DFT results

Q: What does HSEsol give for a neutral Ta vacancy (next to 4 Al, 4 Ru and 4 Ta) in Ta3Ru2Al (P4/mmm) (24-atom cell)?
A: The density of states within about 0.4 eV of the Fermi energy is 0.472 states/eV per atom.

Q: What does r²SCAN+D4+SOC give for neutral C at an interstitial site (C_i) in MgIn2Bi (P4/mmm) (calculated in a cell of 32 atoms)?
A: The density of states within about 0.4 eV of the Fermi energy is 0.393 states/eV per atom.

Task: estimate the r2SCAN result for substitutional F on the O site (F_O) (next to 2 Sn) in Ba3ScSn2O9 (P-3m1) (substitution level 1/18).
Answer: density of states within about 0.4 eV of the Fermi energy 0.477 states/eV per atom

Task: estimate the PBEsol result for Sc5Co2Au (Fmmm).
Answer: density of states within about 0.4 eV of the Fermi energy 1.031 states/eV per atom

Task: estimate the r2SCAN result for neutral antisite Si on the Sn sublattice (Si_Sn) in Zr5Sn3Si (P63/mcm) (calculated in a cell of 36 atoms).
Answer: density of states within about 0.4 eV of the Fermi energy 0.548 states/eV per atom

Task: estimate the MS-PBEl result for substitutional Ga on the Si site (Ga_Si) (site 4 of 5) in MoSi5C6 (P3m1) (substitution level 1/20).
Answer: density of states within about 0.4 eV of the Fermi energy 0.197 states/eV per atom

Q: What does PBEsol give for a neutral Te vacancy defect (Vac_Te) (site 4 of 6) in In6GaTe6Se (Cm) (calculated in a cell of 42 atoms)?
A: The density of states within about 0.4 eV of the Fermi energy is 0.372 states/eV per atom.

Task: estimate the r2SCAN result for AgSnGeSe4 (C2).
Answer: density of states within about 0.4 eV of the Fermi energy 0.363 states/eV per atom